Computed values

the gas-phase dissociative ionization e⁻ + PH2(vinyl) → PH2⁺ + C2H3 + 2 e⁻
functional: B2GP-PLYP-D3(BJ)//ωB97X-D3(BJ)
remark: not checked against measurements
thermochemical onset at 0 K: 13.19 eV

gas-phase ion-pair formation e⁻ + MoF5(SMe) → MoF5⁻ + SMe⁺ + e⁻
functional: ωB97M-V//ωB97X-D3(BJ)
remark: not checked against measurements; far from the other functionals
thermochemical onset at 0 K: 6.93 eV

gas-phase dissociative electron attachment e⁻ + HCOOMe → CH3OCO⁻ + H, parent molecule: methyl formate
functional: r2SCAN-D4//ωB97X-D3(BJ)
remark: not checked against measurements
thermochemical onset at 0 K: 2.91 eV

gas-phase electron-impact dissociative ionization e + SiH2FI → SiH2F⁺ + I + 2e
functional: CCSD(T)//ωB97X-D3(BJ)
remark: not checked against measurements
thermochemical onset at 0 K: 11.29 eV